{"compound": "La3Rh2CuIn3", "space_group": "P31m", "system": "neutral In-on-La antisite defect (In_La), supercell size: 27 atoms", "method": "HSE12", "electronic DOS in a window of about ±0.4 eV centered on the Fermi energy [states/eV per atom]": 0.447}
{"compound": "Nb2Sn2S7Se", "space_group": "P3m1", "system": "Bi-for-Nb substitution (Bi_Nb) (next to 3 S and 3 Se), substitution level 1/6", "method": "BEEF-vdW", "electronic DOS in a window of about ±0.4 eV centered on the Fermi energy [states/eV per atom]": 0.363}
{"compound": "trigonal dititanium carbide", "space_group": "R-3m", "system": "N-for-C substitution (N_C), substitution level 1/12", "method": "r²SCAN", "electronic DOS in a window of about ±0.4 eV centered on the Fermi energy [states/eV per atom]": 0.659}
{"compound": "CaCoNiGe2", "space_group": "I-4m2", "method": "HSE06", "electronic DOS in a window of about ±0.4 eV centered on the Fermi energy [states/eV per atom]": 0.376, "spin polarization P close to the Fermi level [%]": -0.53, "largest on-site spin moment [μB]": 1.722}
{"compound": "Nb5MoSn2", "space_group": "P-4m2", "system": "neutral interstitial C atom (C_i), supercell size: 32 atoms", "method": "r²SCAN", "electronic DOS in a window of about ±0.4 eV centered on the Fermi energy [states/eV per atom]": 0.773}
{"compound": "WPd3Cu2", "space_group": "P4/mmm", "method": "PBEsol", "electronic DOS in a window of about ±0.4 eV centered on the Fermi energy [states/eV per atom]": 0.657}
{"compound": "BaAu2GaSi", "space_group": "P4/nmm", "system": "neutral Ba vacancy, 30-atom cell", "method": "HSE06", "electronic DOS in a window of about ±0.4 eV centered on the Fermi energy [states/eV per atom]": 0.416}
{"compound": "VW2B2", "space_group": "P4/mbm", "system": "C-for-B substitution (C_B), substitution level 1/12", "method": "HSE06", "electronic DOS in a window of about ±0.4 eV centered on the Fermi energy [states/eV per atom]": 0.334}
{"compound": "HfZrIr4Zn2", "space_group": "P4/mmm", "method": "LDA", "remark": "doubtful", "electronic DOS in a window of about ±0.4 eV centered on the Fermi energy [states/eV per atom]": 0.217}
{"compound": "MnNi4Ge6", "space_group": "I-42m", "method": "r²SCAN", "electronic DOS in a window of about ±0.4 eV centered on the Fermi energy [states/eV per atom]": 0.438, "spin polarization P close to the Fermi level [%]": -11.50, "largest on-site spin moment [μB]": 4.246}
{"compound": "MgPtTe", "space_group": "F-43m", "method": "LAK", "electronic DOS in a window of about ±0.4 eV centered on the Fermi energy [states/eV per atom]": 0.139}
{"compound": "Hf2Zr2NbS10", "space_group": "P3m1", "method": "OFR2", "electronic DOS in a window of about ±0.4 eV centered on the Fermi energy [states/eV per atom]": 0.219}
{"compound": "Mo2AlC", "space_group": "R3m", "method": "HSE06", "electronic DOS in a window of about ±0.4 eV centered on the Fermi energy [states/eV per atom]": 0.412}
{"compound": "Hf3V8Mo", "space_group": "Cm", "system": "neutral vacant Hf site (Va_Hf) (next to 3 Hf, 1 Mo and 12 V), supercell size: 36 atoms", "method": "PBEsol", "remark": "doubtful: it relaxed to a cell whose proportions differ from the given one's by over 8%", "electronic DOS in a window of about ±0.4 eV centered on the Fermi energy [states/eV per atom]": 1.404}
{"compound": "WAl12", "space_group": "Im-3", "system": "Si-for-Al substitution (Si_Al), substitution level 1/24", "method": "r2SCAN+SOC", "electronic DOS in a window of about ±0.4 eV centered on the Fermi energy [states/eV per atom]": 0.295}
{"compound": "CrMnFeNi5", "space_group": "Immm", "method": "SOGGA", "remark": "doubtful", "electronic DOS in a window of about ±0.4 eV centered on the Fermi energy [states/eV per atom]": 0.896, "spin polarization P close to the Fermi level [%]": -26.52, "largest on-site spin moment [μB]": 2.860}